We ran DFT (r2SCAN) on YScNi2B2C2 [P4mm] and found that its absorption of a small sphere in water (400 to 700 nm) is 15 μm²/μm³ and its absorption of a small sphere in water (700 to 1350 nm) is 5.7 μm²/μm³. We ran r²SCAN+rVV10 on ZrI5 [P-1, no. 2] and found that its mean Bader charge (Zr) is 1.99 e and its mean Bader charge (I) is -0.40 e. We ran r²SCAN+rVV10 on InTa2Te4 [Imm2, no. 44] and found that its reflectance (450 nm) is 39 %, its reflectance (550 nm) is 39 %, its reflectance (633 nm) is 40 % and its reflectance (650 nm) is 39 %. We ran r²SCAN+rVV10 on SrAg3Se3 [R-3, no. 148] and found that its interband ε2 (3 eV) is 1.1 and its interband ε2 (5 eV) is 5.8.